Simulation summary

HSE gives an Al<sub>Hg</sub> center in HgCuF<sub>5</sub> [C2/m] (1 out of 4) (remark: doubtful) a calculated max. energy gap near E<sub>F</sub> of 1.973 eV.